formula	space group	case	method	result
L12 Pt₃Sn	-	-	HSE06	electronic DOS in a window of about ±0.4 eV centered on the Fermi energy 0.243 states/eV per atom
hexagonal TiNiC	#189	B at the C position (next to 3 Ni and 6 Ti), 1 out of 9	PBEsol	substitution energy E_sub -0.32 eV
monoclinic MgPb₄Se₅	#12	-	r²SCAN	formation energy -0.81 eV per atom
orthorhombic Nb₅Co	#65	(100) surface plane, 9.1 Å slab	PBEsol	calculated VBM–CBM gap 0.00 eV
SrRuFeO6	P312	-	PET-OMat-S (machine-learned potential)	K_0 88 GPa
hexagonal LiYbPb	#187	(11-20) surface plane, 4.8 Å slab	PBEsol	surface energy γ 0.78 J m⁻²
orthorhombic La₃Al₃Si	#44	(010) surface plane, 6.6 Å slab	HSE12+SOC	WF 3.34 eV
rhombohedral Zr₂VAl₃	#166	Zn at the Al position, 1 out of 12	PBEsol	electronic DOS in a window of about ±0.4 eV centered on the Fermi energy 0.888 states/eV per atom
tetragonal MnFePtNi₃	#99	(110) surface plane, 3.7 Å slab	MACE-MPA-0 (machine-learned potential)	surface energy γ 1.88 J m⁻²
trigonal La₆TiNbBi₁₀	#162	-	PBEsol	formation energy -0.79 eV per atom
tetragonal TiV₂	#139	(110) surface plane, 4.3 Å slab	r2SCAN+D3(BJ)-ATM	calculated VBM–CBM gap 0.00 eV
HfSnGe2O8	Cmmm	N substituting for O (next to 2 Ge and 1 Hf), 1 in 32	r2SCAN+D3(BJ)-ATM	total magnetization of the cell 1 μ_B; largest atomic spin magnetic moment 0.734 μ_B